Calculated properties

* CsSiTe3 (space group Cc), neutral Te vacancy (site 4 of 6), 40-atom cell: r2SCAN calculated max. energy gap near E$_{F}$ 1.288 eV, calculated ε(lowest unoccupied) − ε(highest occupied) 1.288 eV
* monoclinic Cr$_{2}$Cu$_{2}$SbS$_{6}$ (space group #12): HLE17 total magnetic moment per atom 0.45 μB per atom
* monoclinic ScAg$_{8}$Zn$_{4}$ (space group #12), neutral Ag monovacancy (12-fold site), 26-atom supercell: WC density of states within about 0.4 eV of the Fermi energy 0.439 states/eV per atom
* monoclinic PdPt$_{6}$ (space group #12): r2SCAN calculated bandgap energy 0.00 eV
* Ti2Pt (space group I4/mmm): r2SCAN density of states within about 0.2 eV of the Fermi energy 0.538 states/eV per atom, average electron speed at the Fermi level 5.235 10⁵ m/s
* CrAlF6 (space group R-3), (11-20) surface, 5.0 Å film: r²SCAN+rVV10 ionisation energy 8.42 eV
* monoclinic Ti$_{3}$ZnAl (space group #15): BEEF-vdW density of states within about 0.4 eV of the Fermi energy 0.994 states/eV per atom
* triclinic CuTa$_{2}$O$_{6}$ (space group #2): PBEsol (remark: doubtful) largest single-site spin moment (m$_{max}$) 0.603 μB
* LaInF6 (space group Fm-3m), neutral La-on-In antisite, 32-atom cell: r2SCAN mean outward relaxation of the nearest neighbours around the defect 0.139 Å, max. displacement of host atoms 0.139 Å
* MnNi6Zn (space group P-6m2), neutral H interstitial, 24-atom cell, from the pure elements: r2SCAN ΔE$_{f}$ -0.03 eV
* tetragonal BeGeSb$_{2}$ (space group #122): PBEsol stiffness matrix element C44 45.00 GPa, Poisson's ratio ν$_{H}$ in the Hill approximation 0.236, longitudinal sound speed in the polycrystalline material 4.442 km/s, polycrystalline shear wave velocity 2.611 km/s, elastic Debye temperature θ$_{D}$ 295.0 K
* rhombohedral Sc$_{2}$PbHfO$_{6}$ (space group #146), Mn dopant on a Sc site (site 2 of 2), 1 out of 8: PBEsol cell spin magnetic moment 4 μB, largest single-site spin moment (m$_{max}$) 3.335 μB
* CrPd3 (space group Fmmm), neutral O interstitial, 32-atom cell, Pd-rich: r2SCAN ΔE$_{f}$ -0.29 eV
* Y2CuAs2 (space group P63/mmc), (11-20) surface, 6.1 Å film: LDA workfunction 3.79 eV
* orthorhombic BiInS$_{3}$(001) surface (space group #62), slab thickness = 6.5 Å: HSE06 E$_{vac}$ − E$_{CBM}$ 3.73 eV
* tetragonal VCr$_{2}$Mn(100) surface (space group #139), slab thickness = 10.0 Å: HSE06 calculated bandgap energy 0.00 eV